First-principles data

With PBEsol, we obtain for MgHfIr2 (space group Fm-3m) an atomic volume of 16 Å^3/atom.